Computed values

HSE06 predicts that brownmillerite Sr2In2O5 (space group Ima2) has a calculated smallest valence-to-conduction band separation at the same k-point of 2.31 eV and a calculated Eg (with SOC) of 2.31 eV.